{"formula": "Hf5IrGa2", "sg": "Fmmm", "case": "Sc_Hf (6-fold site), 1/20 substitution", "xc": "optB88-vdW", "remark": "doubtful: it includes the strain energy of another functional's geometry", "substitutional energy [eV]": -0.10}